{"compound": "Al2PSb", "space_group": "P-4m2", "system": "-1.2% uniaxial strain along [110]", "method": "PBEsol", "mean transverse strain ε_trans [%]": 0.413}
{"compound": "L1₁-ordered PtCu", "system": "+1.5% strain applied along the [0001] axis", "method": "PBEsol", "mean transverse strain ε_trans [%]": -0.389}
{"compound": "rutile-type silica", "system": "+2% strain applied along the [110] axis", "method": "PBEsol", "mean transverse strain ε_trans [%]": -0.178}
{"compound": "lithium borocarbide", "space_group": "P63/mmc", "system": "-0.5% strain applied along the [1-100] axis", "method": "PBEsol", "mean transverse strain ε_trans [%]": 0.034}
{"compound": "GaBAs2", "space_group": "P-4m2", "system": "-2.4% strain applied along the [110] axis", "method": "PBEsol", "mean transverse strain ε_trans [%]": 0.774}
{"compound": "InGaP2", "space_group": "P3m1", "system": "+3.6% uniaxial strain along [0001]", "method": "PBEsol", "mean transverse strain ε_trans [%]": -0.704}
{"compound": "wurtzite indium nitride", "space_group": "P63mc", "system": "+2.4% strain applied along the [11-20] axis", "method": "PBEsol", "mean transverse strain ε_trans [%]": -0.786}
{"compound": "AlBNP", "space_group": "P3m1", "system": "-1% strain applied along the [11-20] axis", "method": "PBEsol", "mean transverse strain ε_trans [%]": 0.166}
{"compound": "InGaN2", "space_group": "R-3m", "system": "+1% uniaxial strain along [0001]", "method": "PBEsol", "mean transverse strain ε_trans [%]": -0.209}
{"compound": "Al2AsSb", "space_group": "P-4m2", "system": "+1.2% uniaxial strain along [001]", "method": "PBEsol", "mean transverse strain ε_trans [%]": -0.394}
{"compound": "hexagonal WC", "space_group": "P-6m2", "system": "-1.2% uniaxial strain along [0001]", "method": "PBEsol", "mean transverse strain ε_trans [%]": 0.229}
{"compound": "magnesium germanium nitride", "space_group": "R-3m", "system": "+0.8% strain applied along the [0001] axis", "method": "PBEsol", "mean transverse strain ε_trans [%]": -0.071}
{"compound": "T2-MgAl2C2", "space_group": "P-3m1", "system": "+1% strain applied along the [11-20] axis", "method": "PBEsol", "mean transverse strain ε_trans [%]": -0.246}
{"compound": "In2AlN3", "space_group": "P-3m1", "system": "-1.2% strain applied along the [0001] axis", "method": "PBEsol", "mean transverse strain ε_trans [%]": 0.242}
{"compound": "ScCuS2", "space_group": "P3m1", "system": "-0.8% strain applied along the [0001] axis", "method": "PBEsol", "mean transverse strain ε_trans [%]": 0.216}
{"compound": "D022 titanium trialuminide", "space_group": "I4/mmm", "system": "-1% strain applied along the [110] axis", "method": "PBEsol", "mean transverse strain ε_trans [%]": 0.107}
{"compound": "LaCu2", "space_group": "P6/mmm", "system": "+1.6% strain applied along the [0001] axis", "method": "PBEsol", "mean transverse strain ε_trans [%]": -0.423}
{"compound": "sphalerite (zinc sulfide)", "system": "-1.5% strain applied along the [111] axis", "method": "PBEsol", "remark": "doubtful", "mean transverse strain ε_trans [%]": 0.413}
{"compound": "kotulskite (PdTe)", "space_group": "P63/mmc", "system": "-3.6% uniaxial strain along [0001]", "method": "PBEsol", "mean transverse strain ε_trans [%]": 1.190}
{"compound": "calcium cyanamide", "space_group": "R-3m", "system": "+4.5% strain applied along the [0001] axis", "method": "PBEsol", "mean transverse strain ε_trans [%]": -1.647}
{"compound": "Ruddlesden-Popper strontium orthotitanate", "system": "-1.5% strain applied along the [001] axis", "method": "PBEsol", "mean transverse strain ε_trans [%]": 0.399}
{"compound": "WC-type zirconium monotelluride", "system": "+1.2% strain applied along the [0001] axis", "method": "r2SCAN", "mean transverse strain ε_trans [%]": -0.492}
{"compound": "ordered Sc0.25Ga0.25Al0.5N", "space_group": "P4mm", "system": "+2% strain applied along the [001] axis", "method": "PBEsol", "mean transverse strain ε_trans [%]": -0.538}
{"compound": "ordered Ga0.5Al0.5N", "space_group": "P4/mmm", "system": "+1.5% strain applied along the [110] axis", "method": "PBEsol", "mean transverse strain ε_trans [%]": -0.420}